Calculated properties

r²SCAN run on orthorhombic K2Pt2Ge (space group Immm) finished: density of states at the Fermi level = 0.434 per eV per atom